Compound  Symmetry  Case  Functional  Remark  Result
free-standing (100) slab of polar orthorhombic (Pca21) HfO2 with 12 cation layers  -  bare slab, polar direction along c  r²SCAN on r²SCAN+rVV10 geometries  not checked against measurements  surface energy (mean of both faces) 1.71 J/m2; energy relative to the bulk monoclinic (P21/c) phase 285.9 meV per cation; energy of the crystal that it was cut from relative to the bulk monoclinic (P21/c) phase 61.7 meV per cation; magnitude of the difference between its faces' vacuum levels 0.00 eV
pristine Ru(0001)  -  N atom (bonded to 2 C and Mo, and to Ru of the surface; one of 3 alike) of intact adsorbed Mo(NMe2)4, θ = 0.99 nm⁻²  r²SCAN ΔSCF on r²SCAN+rVV10 geometries  its lab check passed, but had no case like this  core-level N 1s binding energy (from the Fermi level, calibrated to one measured line) 398.98 eV
amorphous indium-zinc oxide (1:1 In:Zn)  -  In atom (neighbours O at 2.14, 2.17, 2.19, 2.21, 2.22 and 2.35 Å; nearest metal Zn at 2.91 Å; 4.28 Å from the defect) at interstitial H (charge 0; as H on metal; nearest metals Zn at 1.7 Å, In at 2.1 Å, In at 2.4 Å, In at 3.0 Å and In at 3.3 Å)  DFT (r2SCAN)  a learned potential made the glass; the structure isn't a minimum in HSE06; this form is never the stable one in HSE06  net s spin on the atom (in its PAW sphere) -0.002 electrons; net p spin on the atom (in its PAW sphere) 0.000 electrons; net d spin on the atom (in its PAW sphere) 0.001 electrons
step AlF(ad) + H(ad) → HF(ad) + Al(ad) on the Mo (110) facet  -  -  harmonic transition-state theory on optB88-vdW//rev-vdW-DF2  the same calculation in rev-vdW-DF2 missed its lab check on barriers  log10 of the forward rate constant in s⁻¹ (200 °C, per site at unit coverages) -13.0; log10 of the forward rate constant in s⁻¹ (300 °C, per site at unit coverages) -8.2; log10 of the forward rate constant in s⁻¹ (400 °C, per site at unit coverages) -4.9; log10 of the backward rate constant in s⁻¹ (300 °C, per site at unit coverages) 12.4
zinc indium gallium oxide ZnInGaO4  R3m  vanadium substituting for gallium  r²SCAN with HSE06 band edges  this method missed its lab check on levels  zero phonon line (hole capture at charge +1) 1.70 eV; relaxation energy (hole capture at charge +1) 0.78 eV; mean phonon energy (hole capture at charge +1) 76 meV; lower bound on the Huang Rhys factor (hole capture at charge +1) 10.3; classical barrier to nonradiative capture (hole capture at charge +1) 0.27 eV; emission width at 300 K (hole capture at charge +1) 0.60 eV
4H-SiC  -  scandium substituting for carbon (Sc_C), 4H structure, Sc relaxed to an interstitial-like position next to the vacant hexagonal carbon site, defect charge +1, 1×10²⁰ defects per cm³, excluding scattering by free carriers  r²SCAN + T-matrix and Boltzmann transport  this method missed its lab check on dopants that give free carriers; the defect's scattering is probably a little low  lattice thermal conductivity at 300 K (perpendicular to c) 181 W/(m K); lattice thermal conductivity at 300 K (along c) 163 W/(m K)
bare W(110) surface  -  reaction Ru(EtCp)2 → C14H17Ru* + H* (by C-H scission; Ru(EtCp)2 = bis(ethylcyclopentadienyl)ruthenium) at a full inhibitor layer of 3-hexyne (bound by hexyne → C6H9* + ½ H2; 3.4 per nm²), A = 1.48 nm² per cell  rev-vdW-DF2//r²SCAN+rVV10  not checked against measurements  reaction energy (from the separated reactants to the adsorbed products) 0.87 eV
gaseous bis(bis(trimethylsilyl)amido)tin (Sn(hmds)2)  -  Si atom (bonded to N and 3 C; one of 4 alike), free molecule  r²SCAN ΔSCF on r²SCAN+rVV10 geometries  -  core-level Si 2p3/2 binding energy (from the vacuum level, calibrated to one measured line) 105.59 eV; core-level Si 2p3/2 binding-energy shift (relative to Si bonded to 4 H in gaseous SiH4) -1.51 eV; initial-state part of the Si 2p3/2 shift (relative to Si bonded to 4 H in gaseous SiH4) -0.52 eV; final-state (screening) part of the Si 2p3/2 shift (relative to Si bonded to 4 H in gaseous SiH4) -0.99 eV